First-principles data

When BiSnGeO5 (space group C2/c) is calculated with DFT (r2SCAN), the net magnetization is 0.00 Bohr magnetons per atom.
When TiMnCo4Ge2 (space group P4/mmm) is calculated with DFT (r2SCAN), the shear modulus μ is 104 GPa and the Young's modulus of elasticity is 267 GPa.
We ran r²SCAN+rVV10 on triclinic Bi1 In3 Te6 (space group P1) and found that its theoretical bandgap energy is 0.00 eV.
We ran DFT (PBEsol) on cubic Fe3 Ru4 Sc8 (space group Pm-3m) and found that its average volume per atom is 16.4 A^3/atom.
We ran the learned potential PET-MAD, at its own relaxed structure and not DFT's on monoclinic O3 Ta1 Ti1 (space group P2_1/m) and found that its V_0 (MLIP-relaxed structure) is 11.37 A^3/atom, its E_f (MLIP energies, MLIP-relaxed geometries) is -2.860 eV per atom and its ΔE_MLIP vs. competing phases (all phases MLIP-relaxed) is 59 meV atom⁻¹.
When orthorhombic Ir27 Ni18 Pa1 Th8 (space group Amm2) is calculated with DFT (r2SCAN), the net magnetization is 0.00 Bohr magnetons per atom.
When a (114) slab of tetragonal Cu2 Mn4 N1 Rh2 (space group I4/mmm) is calculated with DFT (r2SCAN), the surface formation energy is 1.81 J m⁻².
We ran DFT (r2SCAN) on orthorhombic Ag1 Pb1 Sb1 Sn1 Te4 (space group Pmmm) and found that its compression modulus is 48 GPa.
We ran r²SCAN+U on orthorhombic Mn2 O5 Y2 (space group Pbam) and found that its theoretical direct band gap is 2.57 eV.
We ran PBEsol+DMFT at 600 K with a fixed double counting on monoclinic Co2 Fe1 Se3 (space group P2_1/m) (double counting: fixed, kelvin: 600) and found that its magnetic-ion share of the DMFT DOS at the gap edge where that share is smaller (0 if gapless or if a wide band sets the gap) is 0.00 %.
When orthorhombic FeGaO3 is calculated with hybrid DFT (HSE06), the average volume per atom is 10.4 A^3/atom.
We ran DFT (r2SCAN) on monoclinic Ba4 Hf4 K2 O18 Os1 Ru1 (space group P2/m) and found that its formation enthalpy is -2.93 eV per atom.
We ran evGW0 on orthorhombic Hf2 N2 Se1 (space group Immm) and found that its theoretical bandgap energy is 3.37 eV.
We ran DFT (r2SCAN) on tetragonal Ba1 Cu1 Ga1 P2 (space group I-4m2) and found that its net magnetization is 0.00 Bohr magnetons per atom.
We ran DFT (r2SCAN) on a (110) slab of cubic Mg3Sb2 and found that its surface formation energy is 0.54 J m⁻².
When tetragonal C1 V1 Zn1 (space group P4/mmm) is calculated with DFT (r2SCAN), the formation enthalpy is -0.02 eV per atom.
We ran DFT (r2SCAN) on monoclinic O4 Ru1 Ti1 (space group P2_1/c) and found that its formation enthalpy is -2.22 eV per atom.
We ran DFT (r2SCAN) on monoclinic Al6 C6 Cr8 Lu1 Th3 (space group Cm) and found that its formation enthalpy is -0.30 eV per atom.
When trigonal Ce3 Er1 Eu1 N5 (space group P-3m1) is calculated with DFT (r2SCAN), the density ρ is 8.47 g/cc, the energy above the lowest-energy combination of other phases is 16 meV atom⁻¹ and the total DOS at the Fermi energy is 0.71 per eV per atom.
We ran r²SCAN+rVV10 on tetragonal Al2 F8 O2 (space group I4_1) and found that its formation enthalpy is -2.57 eV per atom.
When orthorhombic Cr2 O11 Ru2 (space group Pmmn) is calculated with r²SCAN+U+rVV10, the shear modulus μ is 26 GPa and the Young's modulus of elasticity is 62 GPa.
When a (210) slab of tetragonal Au1 Cs2 Sn1 (space group I-42m) is calculated with DFT (r2SCAN), the surface formation energy is 0.10 J m⁻².
When trigonal Cu2 P2 Pt1 (space group P-3m1) is calculated with r²SCAN+rVV10, the net magnetization is 0.00 Bohr magnetons per atom.
When tetragonal Au1 O2 P1 Sr3 (space group P4mm) is calculated with DFT (r2SCAN), the formation enthalpy is -1.93 eV per atom.
We ran DFT (r2SCAN) on tetragonal Fe1 Ge1 Si1 (space group P4/nmm) and found that its theoretical bandgap energy is 0.00 eV.
We ran r²SCANh on monoclinic In2 Se3 (space group Cc) and found that its theoretical bandgap energy is 1.61 eV. Measurements on In2 Se3 (phase not stated) find a band gap of 1.25 eV (298 K).
We ran the RPA on the volume (on r²SCAN's orbitals) on B28C3 (space group P1) and found that its RPA atomic volume is 7.21 A^3/atom.
When W2Te3 (space group Cm) is calculated with r²SCAN+rVV10, the net magnetization is 0.00 Bohr magnetons per atom.
When orthorhombic As2 Ge1 S5 (space group Pnna) is calculated with r²SCAN+rVV10, the net magnetization is 0.00 Bohr magnetons per atom.
When monoclinic Dy2 Mo1 O5 (space group C2/m) is calculated with DFT (r2SCAN), the compression modulus is 179 GPa.
When orthorhombic Al8 Mn1 Sc1 (space group Amm2) is calculated with DFT (r2SCAN), the density ρ is 3.26 g/cc, the energy above the lowest-energy combination of other phases is 67 meV atom⁻¹, the E_coh is 3.82 eV per atom and the total DOS at the Fermi energy is 0.42 per eV per atom.
We ran DFT (r2SCAN) on monoclinic Bi2 Ca1 O8 Sn1 (space group P2) and found that its compression modulus is 130 GPa.